Computed values

tetragonal SrScZrPt₂ intermetallic (space group #119); r2SCAN; mean Bader effective charge QB of Sr 1.35 e; mean Bader effective charge QB of Sc 1.50 e; mean Bader effective charge QB of Zr 1.43 e; mean Bader effective charge QB of Pt -2.14 e
Mg2Au8Ge (space group Immm); r2SCAN; mean Bader effective charge QB of Mg 1.66 e; mean Bader effective charge QB of Au -0.49 e; mean Bader effective charge QB of Ge 0.61 e
monoclinic Fe₂RhPt₈ intermetallic (space group #12); r2SCAN; mean Bader effective charge QB of Fe 0.98 e; mean Bader effective charge QB of Rh 0.25 e; mean Bader effective charge QB of Pt -0.27 e
orthorhombic Zr₆IrCu₅ intermetallic (space group #65); r2SCAN; mean Bader effective charge QB of Zr 1.36 e; mean Bader effective charge QB of Ir -2.32 e; mean Bader effective charge QB of Cu -1.17 e
cubic Bi₃Al₅O₁₂ (bismuth aluminum oxide) (space group #230); r2SCAN; mean Bader effective charge QB of Bi 1.99 e; mean Bader effective charge QB of Al 2.57 e; mean Bader effective charge QB of O -1.57 e
hexagonal SrHf₃N₄ (strontium hafnium nitride) (space group #194); r2SCAN; mean Bader effective charge QB of Sr 1.32 e; mean Bader effective charge QB of Hf 2.16 e; mean Bader effective charge QB of N -1.95 e
tetragonal Sc₂MoRu₅B₂ (scandium molybdenum ruthenium boride) (space group #127); r2SCAN; mean Bader effective charge QB of Sc 1.60 e; mean Bader effective charge QB of Mo 0.64 e; mean Bader effective charge QB of Ru -0.63 e; mean Bader effective charge QB of B -0.34 e
monoclinic Pt₂Ag₄Au₃ intermetallic (space group #12); r2SCAN; mean Bader effective charge QB of Pt -0.23 e; mean Bader effective charge QB of Ag 0.23 e; mean Bader effective charge QB of Au -0.15 e